Simulation summary

1. In1 O1 Sc1 Yb2 (space group #123): DFT-PBEsol mass density 8.844 g/cm³, average nearest-neighbor distance ⟨dNN⟩ 2.477 angstrom